Computed values

Calculations on Ca$_{2}$Ni$_{2}$Sn (space group C2/c) with r²SCAN yield a mean Bader basin volume V$_{Bader}$ of Ca of 14.4 Å³, a mean Bader basin volume V$_{Bader}$ of Ni of 21.8 Å³ and a mean Bader basin volume V$_{Bader}$ of Sn of 30.9 Å³.